Computed values

PBEsol on rescaled r2SCAN geometries predicts that a substrate-free layer, 1.86 nm thick, parallel to the (111) plane of Cu (copper) in Fm-3m, No. 225 (slab of 9 atomic layers, ordered H adlayer (9 atoms/nm²) on the top surface, 300 K, transport along [10-1]) (remark: not checked against measurements) has a ballistic Landauer conductance per unit width at μ − EF = -0.2 eV of 19.9 G₀/nm, a ballistic Landauer conductance per unit width at μ − EF = -0.1 eV of 19.7 G₀/nm, a ballistic Landauer conductance per unit width at μ − EF = +0.1 eV of 19.3 G₀/nm and a ballistic Landauer conductance per unit width at μ − EF = +0.2 eV of 19.7 G₀/nm. LDA predicts that layered hexagonal (held flat) GaN with Lu on 8.33% of the cation sites (stress-free, one quasi-random Ga44Lu4N48 cell) (remark: not checked against measurements) has a cell length a of 3.332 Å and a lattice constant c of 4.644 Å.